Computed values

r²SCAN run on (20-21) Ba3Ga3NbSi2O14 surface (#150) finished: surface energy = 1.06 J/m²
r2SCAN+rVV10 run on MgHgCd2Se4 (I-42m), (101) surface finished: surface energy = 0.60 J/m²
r²SCAN run on Ca2Ge3O8 (C2/m), (110) surface finished: surface energy = 0.98 J/m²
r2SCAN+rVV10 run on (001) TiTaSe surface (#129) finished: surface energy = 0.25 J/m²